| Formula | Space group | System | Method | Remark | Result |
|---|---|---|---|---|---|
| aluminum antimonide AlSb | F-43m, No. 216 | interstitial H at the core of the 30° Shockley partial dislocation with Al core atoms, Burgers vector 1/6⟨112⟩, line along ⟨110⟩, glide plane (111), core structure: glide set, with its core atoms paired along the line, one defect per 17.5 Å of line | HSE06 on r2SCAN geometries | not checked against measurements | most stable charge state at the dislocation core with the Fermi level at mid-gap 1 e; most stable charge state in the bulk with the Fermi level at mid-gap -1 e; charge transition level ε(+1/-1) in the bulk, relative to the VBM 0.69 eV |
| amorphous ternary oxide containing gallium and zinc in a mole ratio of 1 to 2 | - | Zn atom (bonded to 5 O; 3.58 Å from the defect) at interstitial H (charge -1; as H on metal; nearest metals Zn at 1.6 Å, Zn at 1.6 Å, Ga at 3.0 Å, Zn at 3.5 Å and Zn at 3.6 Å) | DFT-r2SCAN | such values missed their lab check; a learned potential made the glass; usually not the lowest form at this charge; includes a lasting rearrangement of the glass | ⁶⁷Zn NQCC (C_Q) -14.3 MHz; quadrupolar asymmetry parameter ηQ 0.53 |
| reaction HCOOH* → HCOO* + H* on Ru(0001) precovered with 1.3 DMBD per nm² | - | 1.59 nm² cell, dmbd: 2,3-dimethylbutadiene | r2SCAN+rVV10//rev-vdW-DF2 | the same calculation in rev-vdW-DF2 missed its lab check on clean surfaces' barriers; any barrier to entering the layer is left out | energy of the activated complex relative to the reactant in the gas phase -0.76 eV |
| 4H-CSi | P6_3mc, No. 186 | chlorine substituting for carbon paired with arsenic substituting for silicon, 4H polytype, charge +1, spin 1/2, on the hexagonal site of C and the hexagonal site of Si, about Cs symmetry, nucleus: As with 3 C at 1.91 Å and 3 Si at 2.51 Å, part of the defect, 4.23 Å from the atom with the most spin | DFT-HSE06 | rough, as it's sensitive to the k-mesh; the isotropic part lacks core polarization; in a test radical the isotropic part was over 25% off the all-electron value | isotropic hyperfine coupling to arsenic-75 8.20 MHz; ⁷⁵As anisotropic HFCC (A∥ − A_iso)/2 0.12 MHz |
| MFM capacitor at V = 0 (film: Pca21 ZrO2 (001), both electrodes: W (110)) | - | 8 cation planes thick, bcc W strained to fit the film, abrupt single-domain model, polarization counted from cubic fluorite, with 1/2 O removed and 1/2 N added for each outermost cation at its top interface, polarized away from the top interface | LDA on r2SCAN+rVV10 geometries | the same calculation in HSE06 missed its lab check | electron barrier height for polarization directed away from the interface 1.17 eV; φBn at the interface where P points from the film into the electrode 1.57 eV; hole Schottky barrier height with polarization pointing away from the interface 2.63 eV; p-type Schottky barrier with polarisation pointing towards the interface 2.24 eV |
| otherwise clean GaN(10-10) surface | - | reaction N2H4(g) + CH3* → N2H3* + CH4(g) (exchange with a surface group; the molecule's H atom bonds to the surface group's C atom, and the rest of the molecule stays on the surface) at a surface Ga atom, neighbouring N site occupied by H, cell area 1.32 nm² | r2SCAN+rVV10 | not checked against measurements | activation energy with respect to the adsorbed reactant 2.01 eV; ETS relative to separated reactants -0.17 eV; reverse activation barrier measured from the adsorbed final state 0.82 eV |
| one Y atom on free-standing monolayer 1T-PtSe2 with two Se vacancies, one in each face and as close as they can be | - | where it lands | r2SCAN+rVV10 | this method missed its lab check | distance from the sheet's mid-plane 1.49 Å |
| silanol-terminated SiO2 (α-cristobalite, (101) face) with 4.9 single ≡Si–OH sites per nm² | - | Si atom (in C3H9ClSbSiTe; bonded to 3 C and Te) of the adsorbed product of the step O-SbCl2* + Te(SiMe3)2 → O-SbCl(Te(SiMe3))* + SiMe3Cl (earlier: SbCl3 binds at O-H and loses Cl as HCl), surface concentration Γ = 0.61 nm⁻² | r2SCAN ΔSCF on r2SCAN+rVV10 geometries | not checked against measurements; the product may have lower forms; less sure, as electrons probably drifted into a level that the hole pulls down | core-level Si 2p3/2 binding-energy shift (relative to Si bonded to 3 C and Te in gaseous Te(SiMe3)2) -0.12 eV; final-state (screening) part of the Si 2p3/2 shift (relative to Si bonded to 3 C and Te in gaseous Te(SiMe3)2) -0.54 eV |
| NH2O⁻ attack on Si(SiH3)(OH)2-H (a cluster representing silicon) with Si–H cleavage in water | - | plus 3 explicit H2O, etchant conc. 1 M, proceeding associatively | ωB97M-V/SMD//B3LYP-D4 | this method missed its lab check | electronic energy ΔE of the product complex referenced to the free reactants -137.5 kJ/mol |
| rearranged form of bare β-Si3N4(0001) | - | recoil ejection of Si from the surface, kick 50° from the outward normal at a random open azimuth to the Si atom, which has 3 Si-N bonds to the surface and lies 0.66 Å below the highest atom, 1.50 nm² cell at 0 K, one trajectory after a recoil of 22.33 eV, the departing fragment being the kicked atoms with any ligands that hung on them, less any that have broken away | r2SCAN molecular dynamics | - | m_sph of the departing fragment at t = 6.87 fs 0.00 μ_B; m_sph of the departing fragment at t = 13.76 fs 0.19 μ_B; m_sph of the departing fragment at t = 19.99 fs 0.04 μ_B; m_sph of the departing fragment at t = 26.7 fs 0.01 μ_B; m_sph of the departing fragment at t = 34.34 fs 0.05 μ_B; m_sph of the departing fragment at t = 45.14 fs 0.09 μ_B |
| zinc-blende TeZn | - | arsenic substituting for tellurium, charge -1, defect conc. 1E20 cm-3, w/o free-carrier scattering | r2SCAN + T-matrix and Boltzmann transport | this method missed its lab check on dopants that give free carriers | average phonon-defect scattering rate at 0.5 THz due to the mass difference only 0.015 ns⁻¹; average phonon-defect scattering rate at 1 THz due to the mass difference only 0.31 ns⁻¹; average phonon-defect scattering rate at 1.5 THz due to the mass difference only 2.9 ns⁻¹; average phonon-defect scattering rate at 2 THz due to the mass difference only 7.7 ns⁻¹ |
| H3O⁺-mediated Ga–O bond hydrolysis in Ga(OH)2(H2O)–OGa(OH)2(H2O) (Ga2O3 cluster model) in aqueous solution | - | microsolvated by 3 additional H2O, c(etchant) = 1 mol/L, bond hydrolysis | r2SCAN-D4/SMD//B3LYP-D4 | this method missed its lab check; includes the metal's uptake of water; the metal may hold too few waters; forms with a further bridge, which can be much lower, were left out | reactant-complex free energy at 25 °C, referenced to the free reactants -28.7 kJ/mol; Gibbs free energy of activation for Ga–O bond cleavage at 25 °C relative to the separated reactants 5.5 kJ/mol; ΔG of the product complex vs. separated reactants (25 °C) -14.0 kJ/mol |
| amorphous In-Ga oxide (In:Ga = 1:5) | - | H atom (of a hydroxyl; nearest O at 0.991 and 1.78 Å; its O has Ga at 2.00 Å (which has 5 O), In at 2.22 Å (6 O), In at 2.32 Å (5 O)) at interstitial H (charge +1; as a hydroxyl; nearest metals Ga at 2.5 Å, Ga at 2.6 Å, In at 2.8 Å, Ga at 2.8 Å and In at 2.9 Å) | LAK on r2SCAN geometries | such values missed their lab check, which had only other elements; a learned potential made the glass | C_Q(²H) 0.217 MHz; quadrupolar asymmetry parameter ηQ 0.05 |
| ceria (CeO2) | Fm-3m | Bi on Ce's site | DFT-HSE06 | - | shortest Bi–O bond length, q = +1 2.26 Å; displacement of Bi from the lattice site in charge state +1 0.00 Å; shortest Bi–O bond length, q = -1 2.44 Å; displacement of Bi from the lattice site in charge state -1 0.00 Å |
| wurtzite OZn | P6_3mc, No. 186 | interstitial iron atom, in the lowest-energy configuration along its migration path | DFT-HSE06 | a rival form or path lies close; the supercell may bias an open shell's anisotropy; not checked against measurements | min eig(Pij), elastic dipole tensor, q = +2, EF − E_VBM = 0 (positive for expansion) 12.4 eV; middle of the three eigenvalues of the elastic dipole P, charge state q = +2, Fermi level pinned at the VBM, P > 0 for expansion 15.6 eV; largest elastic dipole eigenvalue at charge +2, Fermi energy at the valence-band maximum (positive if the lattice expands) 15.9 eV |
| amorphous ternary oxide containing gallium and zinc in a mole ratio of 2 to 1 | - | O atom (bonded to 2 Ga and 2 Zn; 2.68 Å from the defect) at interstitial H (charge -1; as H on metal; nearest metals Ga at 1.7 Å, Zn at 1.8 Å, Ga at 2.2 Å, Zn at 3.0 Å and Ga at 3.1 Å) | DFT-r2SCAN | not checked against measurements; a learned potential made the glass; usually not the lowest form at this charge; without the cell's charged background, about 0.2 eV higher per unit of positive charge; with the core hole its sign may differ | initial-state contribution to the O 1s binding energy shift from the average over O atoms in the defect-free film -0.19 eV; defect-induced initial-state shift in the O 1s binding energy of the same atom -0.11 eV |
| sapphire (Al2O3) | - | silicon substituting for aluminum, total spin moment of 0 μB in the -1 charge state and 1 μB in the -2 charge state | DD-r2SCAN + one-dimensional multiphonon theory with HSE06 coupling | it has rearranged away from the named sites; such values missed their lab check badly, and real capture can be far faster | direct MPE electron capture cross section at 300 K (initial charge -1) 2.9e-20 cm² |
| P-4m2 InAlP2 with 6.8×10²⁰ C atoms/cm³ occupying 6.25% of the Al positions | - | ordered (non-random) alloy, ordered array of neutral dopants, undoped-host r2SCAN cell, site point group Cs, SOC off | TASK on r2SCAN geometries | not checked against measurements; another form is close in energy, and other methods may prefer it | atom-projected weight of C at the conduction band edge EC 1.8 %; energy of the minority-spin conduction band edge relative to the majority-spin edge 0.029 eV |
| lone Pt atom adsorbed on Ti(0001) with both in-plane lattice constants expanded by 3% | - | - | transition-state theory on r2SCAN+rVV10 | not checked against measurements; the prefactor is assumed, and may be tenfold off | Γ_hop per path in the easiest direction at 25 °C 3e+09 s⁻¹; Γ_hop per path in the easiest direction at 100 °C 1.8e+10 s⁻¹; Γ_hop per path in the easiest direction at 250 °C 1.4e+11 s⁻¹; Γ_hop per path in the easiest direction at 400 °C 4.8e+11 s⁻¹ |
| Mo | Im-3m, No. 229 | cleavage fracture along a (100) sheet of N_i defects, 1 N per 4 primitive in-plane unit cells (planar density 2.52 × 10¹⁴ cm⁻²), electrically neutral cell, fracture plane between layers initially 1.58 Å apart | DFT-r2SCAN | r2SCAN probably overstates the clean faces' magnetism | energy per unit area to pull the two half-crystals rigidly apart by 0.25 Å 0.441 J m-2; energy per unit area to pull the two half-crystals rigidly apart by 0.45 Å 1.149 J m-2; energy per unit area to pull the two half-crystals rigidly apart by 0.57 Å 1.619 J m-2; energy per unit area to pull the two half-crystals rigidly apart by 0.65 Å 1.935 J m-2; energy per unit area to pull the two half-crystals rigidly apart by 0.9 Å 2.870 J m-2; energy per unit area to pull the two half-crystals rigidly apart by 1.4 Å 4.379 J m-2 |
| B atom replacing Si at the coincident-lattice interface between tetragonal MoSi2(110) and the (0001) face of Ti | - | A = 0.71 nm² per solute, coincidence lattice of 4:9 surface meshes, azimuthal rotation 0.1°, Ti strained by 2.8% and 2.5% | RPBE | the same calculation in r2SCAN missed its lab check; an idealized interface, with no sites tried inside the Ti; a lower structure may exist; a lower, rearranged form isn't counted; the conductor would break within itself first | Δ(2γ_int) per solute atom in the Rice-Wang model, solute on the MoSi2 fracture surface (negative = embrittling) 0.70 eV |
| a-In-Ti-O (In:Ti = 5:1) containing an H_i defect | - | 155-atom supercell, sample 5 | DFT-r2SCAN | a learned potential made the glass; not checked against measurements | E_mean over all O sites − E_min (lowest found), charge state +1 0.95 eV; σ(E) across all O sites at charge +1 0.35 eV |
| RhCl(PF3)2* → Rh(PF3)2* + Cl* on Rh(211) precovered with 5.6 Al/nm² | - | cell cross-section 1.78 nm^2 | rev-vdW-DF2 | - | Rh-Cl bond length in the transition state (breaking bond) 3.01 Å; TS imaginary mode frequency with a frozen slab (absolute value) 29 1/cm; q_ads(TS), net Bader charge -1.26 e; ZPE difference between transition state and initial state -0.01 eV |
| symmetric Σ5 [001] tilt grain boundary on the (210) plane of CsCl-type RuAl containing Mn in place of Al | - | GB solute coverage = 2.51 atoms nm⁻² | r2SCAN + Landauer transport | this method missed its lab check on pure metals' clean boundaries; what a magnetic solute adds depends strongly on the functional; may not be converged | solute contribution to the specific grain boundary resistance 0.17 fΩ m²; specific resistance 1.98 fΩ m²; mean reflection coefficient for electrons 72.6 %; areal Landauer conductance 0.3663 ×10¹⁵ S/m² |